Q: What does PET-MAD-S 1.6 (machine-learned potential) give for Nb3AsP2 [Cm] (Cm order with 42% unlike pairs)?
A: The energy per atom referenced to the Cm-ordered phase with 25% unlike pairs is 4.464 meV atom⁻¹.